At the r2SCAN+rVV10 level, the reaction Ga-O + HBr → Ga-Br + H-O of one molecule with one Ga-O bond in amorphous InGaZnO4 (at one 1.84 Å bond picked as typical, with the attacked Ga bonded to 4 O, and the leaving O to 2 Ga and 1 Zn at angles of 118° and 122° to the bond) (remark: a learned potential made the glass; other bonds change too; the molecule falls apart with no barrier; the attacked bond doesn't fully break; includes a lasting rearrangement of the glass) shows a ZPE correction to ΔE$_{rxn}$ (relative to the separated gas molecule and glass) of 0.17 eV.
At the r2SCAN+rVV10 level, the reaction O-Mn(C5H5)* + N2H4 → O-Mn(NHNH2)* + CpH (co-reactant's ligand exchange; following O-H* + MnCp2 → O-Mn(C5H5)* + CpH; the grafted Mn is bonded to one O and one OH of the surface) on α-cristobalite SiO$_{2}$(101) with single silanols (one OH per surface Si) at 4.9 per nm² (cell cross-section 1.63 nm² parallel to the surface) (remark: other bonds change too; the reference surface isn't in its lowest form) shows a ΔZPE of reaction (separated reactants → separated products) of 0.06 eV.
At the r2SCAN+rVV10 level, the reaction Si-N + HBr → Si-Br + H-N of one molecule with one Si-N bond in amorphous SiBCN containing 8 atomic percent hydrogen (modeled as Si$_{28}$B$_{24}$N$_{54}$C$_{8}$H$_{10}$) (for a single 1.78 Å bond selected for its low transition-state energy, attacked Si coordinated by 3 N and 1 C, leaving N by 3 Si at 107° and 119° to that bond) (remark: the glass is a bond-switching model; other bonds change too; this glass's gap and easiest reactions may be those of defects; the molecule splits at another bond first; the attacked bond doesn't fully break) shows a ZPE correction to ΔE$_{rxn}$ (relative to the separated gas molecule and glass) of 0.16 eV.
At the r2SCAN+rVV10 level, the reaction NH3(g) → NH2* + H* (dissociative adsorption; NH2 goes to the In rest atom and H to the In adatom) at an adatom and the nearest rest atom (bare In and bare In) on clean InN(0001)-(2×2) with In adatoms (cell cross-section 1.30 nm² parallel to the surface) (remark: its electronic state is in doubt; the path was followed in a higher electronic state) shows a change in the product's energy relative to the separated reactants on including ZPE of -0.05 eV.
At the r2SCAN+rVV10 level, the etch step (*N)2SiF2 + H2O(g) → (*N)SiF2(OH) + *NH (H2O breaking the Si-N back bond; once the site has reacted with 1 HF; the site also has a dative bond to *NH2) on β-Si$_{3}$N$_{4}$(0001) with F and NH coverages of 6.0 and 6.0 nm⁻² (computational cell spanning 1.50 nm² in the surface plane) (remark: other bonds change too) shows a zero-point term in the energy of reaction, referenced to the separated reactants of 0.06 eV.
At the r2SCAN+rVV10 level, the etch step (*O)(*Si)(*SiCl)SiCl + Cl(g) → Si-Cl-Si, with the radical bridging the two atoms whose bond has parted (Cl• breaking the Si-Si dimer bond; O inserted in one of its back bonds) on dimer-reconstructed Si(100)-(2×1) surface with each dimer atom capped by one Cl (simulation cell with a 1.18 nm² cross-section parallel to the surface) (remark: its electronic state is in doubt; without the halogen atom's spin-orbit coupling) shows a zero-point correction to ΔE$_{r}$, infinitely separated reactants to product of 0.04 eV.
According to r2SCAN+rVV10, the ligand transfer F* + AlCl(CH3)2 → CH3* + AlFCl(CH3), which hands CH3 to a top Al atom (originally bonded to 2 O and 2 F; already with 1 CH3 in place of as many F) on (0001) surface of fluorinated α-Al$_{2}$O$_{3}$, 10.2 F atoms/nm² (simulation cell with a 1.37 nm² cross-section parallel to the surface) (remark: the ligand ends on another atom; the starting surface has a lower form) has a ΔZPE of reaction (separated reactants → separated products) of 0.01 eV.
At the r2SCAN+rVV10 level, the ligand transfer F* + SiCl(CH3)3 → Cl* + SiF(CH3)3, which hands Cl to a top Al atom (originally bonded to 6 F) on 6-fold site of α-AlF$_{3}$(01$\bar{1}$2) (simulation cell with a 1.92 nm² cross-section parallel to the surface) (remark: the product has a lower form) shows a ΔZPE of reaction (separated reactants → separated products) of 0.01 eV.
At the r2SCAN+rVV10 level, the etch step (*Ge)2(*SiF)GeF → the surface without it + GeF2(g) (GeF2 leaving, with its neighbour's F; once the site has reacted with 1 F2) on bare Si$_{0.5}$Ge$_{0.5}$(100) surface, buckled-dimer p(2×2) phase (computational cell spanning 1.22 nm² in the surface plane) (remark: for the first to leave a perfect terrace; one random arrangement of the alloy; other bonds change too) shows a zero-point contribution to the reaction energy, to separated products of -0.11 eV.
According to r2SCAN+rVV10, the reaction InMe3 → InMe2* + Me* (dissociative adsorption) on Co(0001) clean surface (cell cross-section 0.84 nm² parallel to the surface) has a change in the product's energy relative to the separated reactants on including ZPE of 0.00 eV.
At the r2SCAN+rVV10 level, the etch step HBr(g) → Br (on 1 Zr) + H (on 1 O) (HBr splitting its H-Br bond, starting over Zr and O) on hydroxylated monoclinic ZrO2(001), with 7.5 bridging OH per nm² (1.07 nm² cell) shows a zero-point term in the energy of reaction, referenced to the separated reactants of 0.15 eV.
At the r2SCAN+rVV10 level, the reaction Al-O + HCl → Al-Cl + H-O of one molecule with one Al-O bond in amorphous LaAlO3 (at one 1.74 Å bond picked for a low transition state and for a low product, with the attacked Al bonded to 4 O, and the leaving O to 2 Al and 1 La at angles of 121° and 143° to the bond) (remark: a learned potential made the glass; other bonds change too; the molecule splits at another bond first; the attacked bond doesn't fully break) shows a ZPE correction to ΔE$_{rxn}$ (relative to the separated gas molecule and glass) of 0.12 eV.
At the r2SCAN+rVV10 level, the etch step *PH + HBr(g) → Br (on 1 Ga) + *PH-H (HBr splitting its H-Br bond; once the site has reacted with 1 HBr) on clean GaP(110) surface (simulation cell with a 1.25 nm² cross-section parallel to the surface) shows a zero-point correction to ΔE$_{r}$, infinitely separated reactants to product of 0.08 eV.
According to r2SCAN+rVV10, the etch step (*Ge)GeF3 + Br(g) → *Ge• + GeBrF3(g) (Br• breaking the last Ge-Ge back bond; once the site has reacted with 2 F2) on Ge(100)-(2×1), with one F on each dimer atom (1.28 nm² cell) (remark: other bonds change too; without the halogen atom's spin-orbit coupling) has a ΔZPE of reaction (separated reactants → separated products) of 0.00 eV.
According to r2SCAN+rVV10, the reaction O-H* + O-TiCl3* → (O)2TiCl2* + HCl (later ligand exchange; following O-H* + TiCl4 → O-TiCl3* + HCl; the grafted Ti is bonded to two O and one OH of the surface) on amorphous Ta$_{2}$O$_{5}$ with 4.7 OH groups per square nanometer (cell cross-section 1.27 nm² parallel to the surface) (remark: may be largely strain; one patch of a glass that a learned potential made) has a ZPE(separated products) − ZPE(initial state) of -0.13 eV.
At the r2SCAN+rVV10 level, the reaction Si-O + CH3OH → Si-OCH3 + H-O of one molecule with one Si-O bond in amorphous HfSiO4 (at one 1.62 Å bond picked as typical, with the attacked Si bonded to 4 O, and the leaving O to 2 Si at an angle of 133° to the bond) (remark: a learned potential made the glass; other bonds change too) shows a ZPE correction to ΔE$_{rxn}$ (relative to the separated gas molecule and glass) of 0.11 eV.
At the r2SCAN+rVV10 level, the reaction Al-O + HBr → Al-Br + H-O of one molecule with one Al-O bond in vitreous Al$_{3}$O$_{3}$N (for a single 1.95 Å bond selected for its low transition-state energy, attacked Al coordinated by 4 O and 1 N, leaving O by 3 Al at 109° and 138° to that bond) (remark: a learned potential made the glass; other bonds change too; the molecule falls apart with no barrier) shows a ZPE correction to ΔE$_{rxn}$ (relative to the separated gas molecule and glass) of 0.17 eV.
At the r2SCAN+rVV10 level, the reaction Si-O + H2S → Si-SH + H-O of one molecule with one Si-O bond in amorphous SiOCN containing 11 atomic percent hydrogen (modeled as Si$_{40}$O$_{40}$N$_{18}$C$_{10}$H$_{14}$) (for cleavage of one typical 1.66 Å bond between the Si under attack (bound to 2 O, 1 N, 1 C) and the departing O (bound to 2 Si, bond angle 120°)) (remark: the glass is a bond-switching model; the attacked bond doesn't fully break) shows a ZPE correction to ΔE$_{rxn}$ (relative to the separated gas molecule and glass) of 0.15 eV.
According to r2SCAN+rVV10, the reaction Y-O + H2 → Y-H + H-O of one molecule with one Y-O bond in vitreous Y$_{2}$O$_{3}$ (one scissile bond of 2.29 Å selected for a low-lying transition state, with 6 O around the target Y and 3 Y around the leaving O, whose other bonds are at 104° and 151° to it) (remark: a learned potential made the glass; other bonds change too; the attacked bond doesn't fully break) has a ZPE correction to ΔE$_{rxn}$ (relative to the separated gas molecule and glass) of 0.20 eV.
According to r2SCAN+rVV10, the reaction Ga-O + HF → Ga-F + H-O of one molecule with one Ga-O bond in amorphous Ga2O3 (at one 1.84 Å bond picked for a low transition state, with the attacked Ga bonded to 4 O, and the leaving O to 3 Ga at angles of 94° and 118° to the bond) (remark: a learned potential made the glass; other bonds change too; the attacked bond doesn't fully break) has a ZPE correction to ΔE$_{rxn}$ (relative to the separated gas molecule and glass) of 0.09 eV.
According to r2SCAN+rVV10, the etch step (*As)(*AsH)(*F)InF2 → the surface without it + InF3(g) (InF3 leaving; once the site has reacted with 3 HF) on clean InAs(110) surface (simulation cell with a 1.57 nm² cross-section parallel to the surface) has a zero-point contribution to ΔE$_{rxn}$ to the separated products of -0.03 eV.
According to r2SCAN+rVV10, the etch step *NH + HI(g) → I (held as an anion, near the surface but with no covalent bond to it) + *NH-H (HI splitting its H-I bond) on AlN(10$\bar{1}$0) with each topmost Al capped by one NH$_{2}$ and each topmost N by one H (computational cell spanning 0.93 nm² in the surface plane) (remark: other bonds change too) has a zero-point term in the energy of reaction, referenced to the separated reactants of 0.19 eV.
At the r2SCAN+rVV10 level, the reaction InMe3 → InMe2* + Me* (dissociative adsorption) on bare monoclinic WO3(001) (1.08 nm² cell) shows a change in the product's energy relative to the separated reactants on including ZPE of 0.04 eV.
At the r2SCAN+rVV10 level, the reaction OH* + HCOOH → O2CH* + H2O (surface group's replacement) on wurtzite-phase ZnO(0001) ALD starting surface with 5.6 bridging hydroxyls (OH) per nm² (cell cross-section 1.08 nm² parallel to the surface) (remark: the polar slab has an unscreened field; the product isn't quite the equation's) shows a ΔZPE of reaction (separated reactants → separated products) of -0.03 eV.